Simulation summary

crystal & case & method & result \\
\hline
the product complex of the gas-phase silylation Ta(N(CH3)2)5 + SiH4 → Ta(N(CH3)2)4(SiH3) + HN(CH3)2 & singlet & ωB97X-D3(BJ) & Ta–N distance (bond broken in the reaction) 2.47 Å; tantalum-nitrogen bond order from Mayer analysis for the bond that the reaction breaks 0.34; H–Si distance (bond broken in the reaction) 4.18 Å; hydrogen-silicon bond order from Mayer analysis for the bond that the reaction breaks 0.00; separation of the tantalum and silicon atoms between which the reaction forms a bond 2.70 Å; Mayer bond order (MBO) of the Ta–Si bond created during the reaction 0.90 \\
gaseous Ta(NEt)Br3 & - & PBE0-D3(BJ) & interatomic distance between the central tantalum atom and the nitrogen atom of the ligand 1.735 Å; interatomic distance between the central tantalum atom and the bromine atom of the ligand 2.432 Å; intrinsic atomic orbital (IAO) charge of the central Ta atom 1.14 e; QTAIM charge on the central Ta 2.32 e \\